compound & space group & method & result \\
\hline
LaLu$_{5}$Ru$_{2}$Rh$_{2}$ & P4mm & r²SCAN & formation energy -0.61 eV per atom \\
LiRaF3 & Pm-3m & HSE06, on the structure from r²SCAN, of the electrons alone, at long wavelengths & refractive index in HSE06 1.578; birefringence in HSE06 0.000 \\